Computed values

compound  system  functional  remark  stable charge state across the 4H-SiC band gap [e]
Si dangling bond with three C neighbors and an added F atom near the 4H-SiC(11-20)/SiO2 interface  4H-SiC side, 0.8 Å from interface no. 2  r²SCAN  one site in one model; shallow levels aren't counted; a lower structure may be missing  0.00